| Crystal | Space group | Functional | Remark | Result |
|---|---|---|---|---|
| delafossite YCuO2 | R-3m | DFT (r2SCAN) | the crystal is unstable | O2 release energy 2.75 eV per molecule |
| ZrSnO4 | Cmmm, no. 65 | DFT (r2SCAN) | the crystal is unstable | O2 release energy 5.36 eV per molecule |
| CaCu2O4 | I41/a | DFT (r2SCAN) | - | O2 release energy 1.76 eV per molecule; first-step weight loss due to O2 release 6.9 % |